Computed values

## Y3MgAl2 [P4/mmm]
r²SCAN results
ħω_p (intraband, unscreened): 2.77 eV
minimum unscreened plasma energy over polarizations: 2.47 eV
energy of the lowest-lying plasmon: 12.91 eV
LSPR quality factor −ε′/ε″ (λ = 633 nm): 0.12
solar absorptance α_s (opaque): 42 %
luminous transmittance T_lum for a 10 nm thin film: 20 %

## ordered Zr₀.₅Ti₁.₅Mn [P4/mmm]
r²SCAN results
Re(ε) at 633 nm: 2.8
ε″(633 nm): 23